Calculated properties

B3LYP-D4/C-PCM with no outer waters predicts that the aqueous species Ru(NCS)(H2O)5²⁺ (octahedral, doublet, ligand bound by 1 N; ligand, in any protonation state: thiocyanate) has a r(Ru–N_lig) of 1.925 angstrom, a shortest Ru–OH2 bond length of 2.052 angstrom and a max. ruthenium–water bond length r(Ru–Ow) of 2.097 angstrom.